{"compound": "a-Si3N4 with 4.3 NH2/nm² and 4.3 NH/nm²", "system": "F atom (bonded to W, and to Si of the surface) of intact adsorbed WF6, surface coverage 0.86 nm⁻²", "method": "r2SCAN ΔSCF on r2SCAN+rVV10 geometries", "remark": "not checked against measurements; one small patch, and a learned potential made the glass; the surface is metastable, as it has a lower form; partly dissociated, with a bond stretched by over 18%", "F 1s BE shift (reference: F attached to W in WF6 vapor) [eV]": -4.14, "F 1s CLS in the initial-state approximation, relative to F bonded to W in isolated WF6 molecules [eV]": -2.86, "F 1s core-level shift minus its initial-state part, relative to F bonded to W in gas-phase WF6 [eV]": -1.28}
{"compound": "monoclinic HfO2", "space_group": "P2_1/c", "system": "F–F complex (F_O–F_O), charge -2, on the O site with 3 Hf at 2.04 to 2.14 Å, atom: F with 3 Hf at 2.16 to 2.80 Å, 1 F at 2.29 Å and 4 O at 2.43 to 2.74 Å, part of the defect", "method": "r2SCAN ΔSCF", "remark": "such values missed their lab check, which had only other elements", "F 1s core-level shift with respect to F_O in the +1 charge state [eV]": -1.74, "initial-state contribution to the F 1s core-level shift relative to substitutional F on the O site in charge state +1 [eV]": -1.55, "F 1s XPS shift due to final-state effects (referenced to fluorine substituting for oxygen in the +1 charge state) [eV]": -0.19}
{"compound": "bare Ru(0001)", "system": "F atom (bonded to Ta; F-Ta 1.87 Å) of intact adsorbed TaF5, coverage 0.99 per nm²", "method": "r2SCAN ΔSCF on r2SCAN+rVV10 geometries", "remark": "not checked against measurements", "shift in fluorine 1s binding energy, referred to the vacuum level by adding the adsorbate-free surface's work function, from that of Ta-bonded F lying 1.88 Å from its heavy neighbor in TaF5 vapor [eV]": -3.18, "initial-state part of the F 1s shift (relative to F bonded to Ta in gaseous TaF5, 1.88 Å from its heavy neighbour, after adding the adsorbate-free surface's work function) [eV]": -0.47, "final-state (screening) part of the F 1s shift (relative to F bonded to Ta in gaseous TaF5, 1.88 Å from its heavy neighbour, after adding the adsorbate-free surface's work function) [eV]": -2.71}
{"compound": "dehydrated amorphous SiO2 with strained, exposed Si sites and 1.4 free OH/nm²", "system": "F atom (in C4F6; bonded to C; F-C 1.36 Å; one of 4 alike) of reacted hexafluorobutadiene (inserted into a surface Si-O bond), surface coverage 0.69 nm⁻²", "method": "PBEsol ΔSCF on r2SCAN+rVV10 geometries", "remark": "not checked against measurements; one small patch, and a learned potential made the glass; the surface is metastable, as it has a lower form; other products may be lower", "F 1s binding energy shift vs. C-bonded F in gaseous C4F6 (F–C bond length 1.31 Å) [eV]": -1.68}
{"compound": "bare Co(0001) slab", "system": "F atom (in F5Mo; bonded to Mo, and to 2 Co of the surface; one of 2 alike) of the adsorbed product of the step MoF6 → MoF5* + F*, surface coverage 1.19 nm⁻²", "method": "RPBE ΔSCF on r2SCAN+rVV10 geometries", "remark": "not checked against measurements; the product may have lower forms", "BE(F 1s) + Φ(adsorbate-free surface) − BE(F 1s, F bonded to Mo in MoF6 gas) [eV]": -4.41}
{"compound": "clean NiSi(010) surface (indexed in Pnma with b as the shortest axis)", "system": "F atom (in F5W; bonded to W, and to Si of the surface) of reacted WF6 (split into F5W (on Si) and F (on Si)), surface coverage 0.89 nm⁻²", "method": "r2SCAN ΔSCF on r2SCAN+rVV10 geometries", "remark": "not checked against measurements; the thin slab distorts; the surface is metastable, as it has a lower form; other products may be lower", "BE(F 1s) + Φ(adsorbate-free surface) − BE(F 1s, F bonded to W in WF6 gas) [eV]": -2.59, "F 1s XPS shift due to initial-state effects, relative to W-bound F in WF6 vapor, after adding the work function of the surface without adsorbate [eV]": -0.12, "core-hole screening part of the F 1s CLS relative to F bonded to W in an isolated WF6 molecule, with the pre-adsorption surface work function added to the binding energy [eV]": -2.47}
{"compound": "CaF2", "space_group": "Fm-3m", "system": "vacancy of Ca next to interstitial H, charge -1, atom: F with 3 Ca at 2.25 Å, 2.6 Å from the defect", "method": "r2SCAN ΔSCF", "remark": "such values missed their lab check, which had only other elements", "ΔE_B(F 1s) relative to the perfect crystal [eV]": -1.26, "F 1s initial-state CLS vs. defect-free bulk [eV]": -1.29, "final-state contribution to the F 1s core-level shift relative to the perfect crystal [eV]": 0.03}
{"compound": "clean C54-TiSi2(001)", "system": "F atom (in C4F5; bonded to C; F-C 1.33 Å) of reacted octafluorocyclobutane (split into F (on Ti), C4F5 (on Ti) and 2 × F (on Si and Ti)), surface coverage 0.64 nm⁻²", "method": "r2SCAN ΔSCF on r2SCAN+rVV10 geometries", "remark": "not checked against measurements; the thin slab distorts; the surface is metastable, as it has a lower form; other products may be lower", "BE(F 1s) + Φ(adsorbate-free surface) − BE(F 1s, F bonded to C in C4F8 gas) [eV]": -3.86, "F 1s XPS shift due to initial-state effects, relative to C-bound F in C4F8 vapor, after adding the work function of the surface without adsorbate [eV]": -1.37, "core-hole screening part of the F 1s CLS relative to F bonded to C in an isolated C4F8 molecule, with the pre-adsorption surface work function added to the binding energy [eV]": -2.49}